{"compound": "RuNiSi2", "space_group": "P21", "method": "PET-OMat-S (machine-learned potential)", "Voigt–Reuss–Hill shear modulus [GPa]": 92.66, "E_Hill [GPa]": 242.5, "Poisson's ratio (Voigt–Reuss–Hill average)": 0.309, "longitudinal sound speed in the polycrystalline material [km s⁻¹]": 6.766, "aggregate shear-wave velocity V_S [km s⁻¹]": 3.559, "elastic-constant Debye temperature T_D [K]": 514.0}
{"compound": "Hf4TeSe6S", "space_group": "P3m1", "method": "MACE-MPA-0+D3(BJ) (machine-learned potential)", "Voigt–Reuss–Hill shear modulus [GPa]": 24.03, "E_Hill [GPa]": 55.57, "maximum zone-centre vibrational frequency of the computational cell [cm^-1]": 289.7, "Poisson's ratio (Voigt–Reuss–Hill average)": 0.156}